{"compound": "SnNiAu", "space_group": "P4/nmm, No. 129", "method": "GGA-PBEsol", "bulk modulus [GPa]": 128}
{"compound": "BaAs", "space_group": "P-6m2, No. 187", "method": "PET-OMAD-S (machine-learned potential)", "bulk modulus [GPa]": 32}
{"compound": "rock-salt SrSe", "method": "r²SCAN", "bulk modulus [GPa]": 45, "experimental value": "bulk modulus 46.7 GPa (298 K, isothermal)"}
{"compound": "AgCdAu6", "space_group": "Cmmm, No. 65", "method": "GGA-PBEsol", "bulk modulus [GPa]": 154}
{"compound": "ZnCdSi2P4", "space_group": "I-4, No. 82", "method": "PET-MAD-S 1.6+D3(BJ) (machine-learned potential)", "bulk modulus [GPa]": 83}
{"compound": "Ga4Au5AgCa2", "space_group": "Immm, No. 71", "method": "PET-MAD-S 1.6 (machine-learned potential)", "bulk modulus [GPa]": 84}
{"compound": "Hf2KN3", "space_group": "P-3m1, No. 164", "method": "GGA-PBEsol", "bulk modulus [GPa]": 146}
{"compound": "NiRuSi2", "space_group": "Cm, No. 8", "method": "MACE-MPA-0 (machine-learned potential)", "bulk modulus [GPa]": 195}
{"compound": "AlTaB4", "space_group": "P6/mmm, No. 191", "method": "MACE-MPA-0 (machine-learned potential)", "bulk modulus [GPa]": 263}
{"compound": "KSeAsS", "space_group": "Cc, No. 9", "method": "MACE-MPA-0 (machine-learned potential)", "bulk modulus [GPa]": 10}
{"compound": "Zr2Ti2PdPt3Si4", "space_group": "Fmm2", "method": "GGA-PBEsol", "bulk modulus [GPa]": 168}
{"compound": "CoFeB2", "space_group": "Imm2, No. 44", "method": "r²SCAN", "bulk modulus [GPa]": 272}
{"compound": "Al2Ru5Ta2Ti", "space_group": "P4/mmm, No. 123", "method": "GGA-PBEsol", "bulk modulus [GPa]": 239}
{"compound": "IrCoGe2", "space_group": "Pmn21, No. 31", "method": "PET-OMat-S (machine-learned potential)", "bulk modulus [GPa]": 158}
{"compound": "ordered Cd0.75Zn0.25Te", "space_group": "R3m, No. 160", "method": "PET-MAD-S 1.6+D3(BJ) (machine-learned potential)", "bulk modulus [GPa]": 42}
{"compound": "BiNaSSe", "space_group": "R3m, No. 160", "method": "PET-OMAD-S (machine-learned potential)", "bulk modulus [GPa]": 37}